Simulation summary

With r2SCAN, for its lowest face, we obtain for pyrochlore Ti₂Y₂O₇ a surface energy of 1.30 J/m² and an ionisation energy of the face of 5.90 eV.

Calculations on HgY₃Se₂ [Immm] with r2SCAN+rVV10, for its lowest face yield a surface energy of 0.90 J/m² and a work function of 3.44 eV.

With r2SCAN, for its lowest face, we obtain for Zn₃Ti₃C [Fd-3m] a surface energy of 1.98 J/m² and a work function of 4.05 eV.

With r2SCAN, for its lowest face, we obtain for In₃ZnAg₆ [P2₁/m] a surface energy of 0.61 J/m² and a work function of 4.24 eV.

Calculations on CuBaSb [P6₃/mmc] with r2SCAN+rVV10, for its lowest face yield a surface energy of 0.77 J/m² and an ionisation energy of the face of 3.46 eV.

With r2SCAN, for its lowest face, we obtain for Mo₃V [Fm-3m] a surface energy of 3.06 J/m² and a work function of 4.59 eV.

Calculations on beta-Ta₂N with r2SCAN, for its lowest face yield a surface energy of 2.44 J/m² and a work function of 4.18 eV.

With r2SCAN, for its lowest face, we obtain for Zr4CN3 [C2/m] a surface energy of 1.63 J/m² and a work function of 2.36 eV.

Calculations on MgAuZn [Cmcm] with r2SCAN+rVV10, for its lowest face yield a surface energy of 1.01 J/m² and a work function of 4.08 eV.

Calculations on Ni3In [P63/mmc] with r2SCAN+rVV10, for its lowest face yield a surface energy of 1.71 J/m² and a work function of 4.45 eV.

With r2SCAN+rVV10, for its lowest face, we obtain for HgAu₃Sr₂ [Cm] a surface energy of 0.74 J/m² and a work function of 2.82 eV.

Calculations on FeY₂C₂ [C2/m] with r2SCAN+rVV10, for its lowest face yield a surface energy of 1.40 J/m² and a work function of 2.57 eV.